Simulation summary

Formula, Symmetry, Case, Theory, Remark, Result
R-3 ZnSnF6(01-12) on P63/mmc WS2(0001), -, -, r2SCAN+rVV10 with HSE06 band edges, -, band offset VBM(ZnSnF6) − VBM(WS2) -6.35 eV; band offset CBM(ZnSnF6) − CBM(WS2) -1.53 eV
Zr3Mn on amorphous HfO2, -, -, r²SCAN, a learned potential made the glass; this method failed a lab check: effective work function on HfO₂, effective workfunction Φ_eff 3.58 eV
cubic AlAs(110)/B1 LuN(100) stack, -, -, r2SCAN+rVV10, -, work of separation W_sep 0.799 J m-2; shortest nearest-neighbour distance across the interface 1.95 angstrom; interface dipole Δ 2.13 eV
ScOBr/Cu2WS4 vdW heterojunction, -, -, HSE06 with r2SCAN's spin-orbit shift, -, computed bandgap of Cu2WS4 2.48 eV; computed bandgap of ScOBr 4.83 eV
tetragonal PrOCl(001)/cubic SiC2N4(100) stack, -, -, r2SCAN+rVV10, -, work of separation W_sep 0.133 J m-2; shortest nearest-neighbour distance across the interface 2.12 angstrom; interface dipole Δ -0.0636 eV
cubic Cs2TeCl6(100)/cubic ScN(100) stack, -, -, r2SCAN+rVV10, -, work of separation W_sep 0.227 J m-2; shortest nearest-neighbour distance across the interface 2.86 angstrom; interface dipole Δ -0.786 eV
HfCuGeAs, #129, (102) slab, r²SCAN, -, WF 4.2 eV
MoxW1−xS2 (x = 0.75)/MoTe2 vdW heterojunction, -, -, r2SCAN+rVV10 with HSE06 band edges, -, band offset CBM(Mo0.75W0.25S2) − CBM(MoTe2) -0.311 eV
"P21/c Ca3WO6(10-1) on Fd-3m Si(100), fit 3", -, -, r2SCAN+rVV10, -, work of separation W_sep 1.58 J m-2; shortest nearest-neighbour distance across the interface 1.68 angstrom; interface dipole Δ -1.45 eV
"Fm-3m Al(110) on P21/m PbTi3O7(100), fit 3", -, -, r2SCAN+rVV10, this method failed a lab check: work of separation, work of separation W_sep 1.09 J m-2
hexagonal Zr(0001)/orthorhombic AgCu2PS4(010) stack, -, -, r2SCAN+rVV10, -, shortest nearest-neighbour distance across the interface 2.45 angstrom; interface dipole Δ -0.626 eV
orthorhombic PtGeSe(010)/tetragonal Cu2HgSiTe4(001) stack, -, -, r2SCAN+rVV10, -, work of separation W_sep 0.843 J m-2; shortest nearest-neighbour distance across the interface 2.37 angstrom; interface dipole Δ 0.984 eV
"trigonal Mg4Ta2O9(0001)/cubic CdTe(111)A, coincidence cell 2", -, -, r2SCAN+rVV10 with HSE06 band edges, -, band offset VBM(Mg4Ta2O9) − VBM(CdTe) -3.26 eV; band offset CBM(Mg4Ta2O9) − CBM(CdTe) 1.34 eV
SrGa2Si2O8, #62, (010) slab, r²SCAN, -, ionization energy 7.2 eV
VC(001)/Cr(110) interface, -, -, r2SCAN+rVV10, -, work of separation W_sep 3.40 J m-2; adhesion work (no more than twice the surface energy of the metal) 3.40 J m-2; Young contact angle θ_Y 85.1 °; interface spacing 1.52 angstrom
monolayer WSe2 on Bi(0001), -, -, r2SCAN+rVV10, -, unrelaxed interfacial cleavage energy 0.274 J m-2; interface distance d 3.45 angstrom; contact work function 4.01 eV; vacuum level shift on adding the 2D layer -0.0790 eV
BaSnSi3O9, #188, -, r²SCAN, -, ρ 4.12 g cm⁻³; energy relative to competing phases -28 meV atom⁻¹; E_coh 6.07 eV/atom
"cubic LaRu2(110)/cubic Si(110) stack, coincidence cell 2", -, -, r2SCAN+rVV10, -, shortest nearest-neighbour distance across the interface 2.29 angstrom; interface dipole Δ -1.88 eV
tetragonal BaNb7O9(001)/TiO2(100) [P4_2/mnm] stack, -, -, r2SCAN+rVV10, this method failed a lab check: work of separation, work of separation W_sep 1.04 J m-2
tetragonal LaOF(100)/tetragonal AlGaAs2(100) [zincblende (110)], -, -, r2SCAN+rVV10 with HSE06 band edges, -, band offset VBM(LaOF) − VBM(AlGaAs2) -3.42 eV; band offset CBM(LaOF) − CBM(AlGaAs2) 1.22 eV
ZnGa2O4(001)/Rh(111) interface, -, -, r2SCAN+rVV10 with HSE06 band edges, -, electron barrier height 1.38 eV
hexagonal Mg(0001)/monoclinic AlGa3N4(010) [wurtzite (11-20)] stack, -, -, r2SCAN+rVV10, -, shortest nearest-neighbour distance across the interface 2.02 angstrom; interface dipole Δ -0.656 eV
cubic PdCu3(111)/face-centered cubic Au(111) stack, -, -, r2SCAN+rVV10, -, work of separation W_sep 2.77 J m-2; shortest nearest-neighbour distance across the interface 2.55 angstrom; contact potential difference V_CPD -0.307 eV
tetragonal CoPt(001)/trigonal Rb2PtC2(10-10) contact, -, -, r2SCAN+rVV10 with HSE06 band edges, this method failed a lab check: a barrier's change between two metals on one substrate, electron barrier height 1.44 eV; hole barrier height 0.0461 eV